Simulation summary

Calculations on AlMnSi (P4/nmm, #129) with DFT-PBEsol yield a K$_0$ of 151 GPa.
With DFT-r2SCAN, we obtain for the (100) surface of AlVO$_3$ (P2$_1$/m, #11) (19.6 Å film) (remark: not the ground state) a surface energy σ of 1.62 J/m².
Calculations on Rh$_\text{Ga}$ in B2 GaCo (1 in 16) with DFT-r2SCAN yield a unit cell dimension a of 2.850 Å, an average nearest-neighbor distance at the 8-coordinate dopant site of 2.531 Å and a relative change in volume per atom of 0.637 %.
With vdW-DF2, we obtain for Hf$_\text{V}$ in A15 PtV$_3$ (16.7% Hf) a DOS near E$_F$ (about ±0.4 eV) of 1.319 states/eV per atom.
With DFT-r2SCAN, we obtain for neutral v$_\text{Mg}$ (next to 1 Ga, 3 Mg and 12 Zn) in GaZn$_8$Mg$_3$ (Cm, #8) (36-atom cell) a DOS near E$_F$ (about ±0.4 eV) of 0.283 states/eV per atom.
Calculations on a sheet of TaMo2S3Se3 (Cm) (1 layer) with r²SCAN+D3(BJ) yield a DOS near E$_F$ (about ±0.2 eV) of 0.331 states/eV per atom.
Calculations on neutral C$_\text{i}$ in Ni$_6$ScP$_4$ (P-6m2, #187) (33-atom cell) with DFT-PBEsol yield a DOS near E$_F$ (about ±0.4 eV) of 0.454 states/eV per atom.
With DFT-HSE06, we obtain for Hf$_2$CBi (P6$_3$/mmc, #194) (remark: doubtful: it includes the strain energy of another functional's geometry) a formation energy from the elements of -0.69 eV per atom.
Calculations on the (101) surface of SnIr$_2$Sc$_3$ (P4/mmm, #123) (9.0 Å film) with HISS+SOC yield a workfunction of 3.29 eV.
Calculations on neutral Sn$_\text{Hf}$ in SnPdHf (P6$_3$mc, #186) (36-atom cell) with DFT-r2SCAN yield a DOS near E$_F$ (about ±0.4 eV) of 0.261 states/eV per atom.
Calculations on a sheet of KSnFI2 (P21/m) (1 layer) with r²SCAN+rVV10 yield a computed lowest direct band-gap energy E$_{dir}$ of 3.176 eV.
Calculations on the (10-11) surface of Co$_2$CdF$_6$ (P-31m, #162) (13.2 Å film) with DFT-HSE06 yield a computed electronic band gap of 3.77 eV.
Calculations on Ag$_\text{Pd}$ in Pd$_2$La$_2$O$_5$ (P4$_2$/m, #84) (1 in 8) with DFT-HSE06 yield a computed largest E$_g$ near the Fermi energy of 1.756 eV, a computed energy gap between occupied and unoccupied states of 1.756 eV, a total spin moment per cell of 1 Bohr magnetons and a max. atomic spin moment m$_s$ of 0.409 Bohr magnetons.
With HSE12s+SOC, we obtain for the (110) surface of PtZnIn (F-43m) (8.7 Å film) a computed electronic band gap of 0.00 eV.
Calculations on neutral v$_\text{Ga}$ (9-fold site) in Ga$_2$ZnSr$_2$ (C2/m, #12) (30-atom cell) with DFT-PBEsol yield a DOS near E$_F$ (about ±0.4 eV) of 0.623 states/eV per atom.
Calculations on the (001) surface of GdP$_5$ (P2$_1$/m, #11) (10.4 Å film) with DFT-PBEsol yield a max. atomic spin moment m$_s$ of 6.986 Bohr magnetons.
With DFT-PBEsol, we obtain for Ni$_5$Ge (Cmmm, #65) a magnetic moment of 0.12 μB per atom.
Calculations on an atomically thin sheet of Ge$_2$Te$_3$ (R-3m, #166) (2 layers) with r²SCAN+rVV10 yield a DOS near E$_F$ (about ±0.2 eV) of 0.553 states/eV per atom.
With DFT-PBEsol, we obtain for Pd2Zn3Al2 (C2/m) a DOS near E$_F$ (about ±0.2 eV) of 0.190 states/eV per atom.
Calculations on the (001) surface of Zr6N2O (Pnnm) (19.5 Å film) with DFT-r2SCAN yield a surface energy σ of 2.23 J/m².
Calculations on FeOs2RuAl8 (Pm) with DFT-PBEsol yield a V/N of 13.6 Å3/atom.
Calculations on CaHf11Al4N4 (Cm) with DFT-PBEsol yield a DOS near E$_F$ (about ±0.4 eV) of 0.526 states/eV per atom.
With DFT-HSE06, we obtain for WZrMn$_2$O$_8$ (Cmmm, #65) (remark: not the ground state; doubtful: it includes the strain energy of another functional's geometry) a formation energy from the elements of -2.34 eV per atom.
With optB88-vdW, we obtain for the (001) surface of LaSrSi$_3$ (Cmcm, #63) (14.1 Å film) a DOS near E$_F$ (about ±0.2 eV) of 0.549 states/eV per atom.
With DFT-HSE06, we obtain for a (110)-oriented slab of RuCrNbTa (about 11 Å thick) a workfunction of 4.61 eV.
Calculations on Al$_2$NiSr (R-3m, #166) with DFT-PBEsol yield a K$_0$ of 58 GPa.
With r²SCAN+rVV10, we obtain for ZrHf$_2$S$_5$Te (P1, #1) (remark: doubtful: it includes the strain energy of another functional's geometry) a formation energy from the elements of -1.72 eV per atom.
Calculations on BiAlTe3 (P21/m) with DFT (LDA) (remark: doubtful: the gap is so narrow that the bands may be crossed or inverted) yield a computed electronic band gap of 0.08 eV.
With DFT-r2SCAN, we obtain for ordered Na$_{0.5}$Li$_{0.5}$In$_{0.5}$Ga$_{0.5}$S$_2$ (I-4, #82) an isotropic shear modulus μ (Hill approximation) of 14.18 GPa, a Young's modulus (Voigt–Reuss–Hill average) of 38.17 GPa, an elastic constant C$_{11}$ of 58.61 GPa, an elastic constant C$_{12}$ of 28.77 GPa, an elastic constant C$_{13}$ of 37.67 GPa and an elastic constant C$_{33}$ of 47.17 GPa.
Calculations on ordered InTe$_{0.75}$S$_{0.25}$ (Fmm2, #42) with PET-MAD-S 1.6 (machine-learned potential) (remark: doubtful: the cell and its end members may not have kept one structure) yield a formation energy referenced to the I4/mcm phases of InTe and InS of 17.14 meV/atom.
Calculations on the (11-20) surface of YTaN2 (P63/mmc) (4.7 Å film) with DFT-PBEsol yield a workfunction of 3.21 eV.
Calculations on the (010) surface of ordered Mg$_{0.25}$Cd$_{0.75}$S$_{0.5}$Te$_{0.5}$ (Cm, #8) (8.7 Å film) with DFT-r2SCAN yield a surface energy σ of 0.35 J/m².